Simulation summary

HSE06 on r2SCAN geometries gives a Ga atom (bonded to 4 O and 1 H; to 4 O without the defect; 1.99 Å from the defect) at an O vacancy holding one H (charge -1; as H on metal; the missing O was bonded to 1 Ga and 3 Zn; nearest metals Zn at 2.0 Å, Ga at 2.0 Å, In at 2.1 Å, Zn at 2.8 Å and Ga at 2.9 Å) in melt-quenched amorphous InGaZnO<sub>4</sub> (quench rate 3 K/ps) (remark: such values missed their lab check; a learned potential made the glass; metals trap two of the electrons, and in HSE06 such forms are almost never as stable as charge +1) a ⁷¹Ga QCC (C_Q) of 25.5 MHz.